First-principles data

With HSE06-D3(BJ)//r2SCAN+rVV10 with a ωB97M-V cluster correction, we obtain for the etch step (*O)SiF2(CH3) + H2O(g) → *OH + SiF2(CH3)(OH)(g) (H2O breaking the last Si-O back bond) on SiO2(101) surface in the α-cristobalite phase with a silanol number of 4.9 OH/nm² (single silanols) (1.63 nm² surface cell) (remark: r2SCAN+rVV10 missed its lab check on barriers) an intrinsic activation barrier (referenced to the adsorbed reactants) of 1.65 eV, a transition state energy ETS referenced to the free reactants of 1.00 eV and an Ea,rev (from adsorbed products) of 1.29 eV.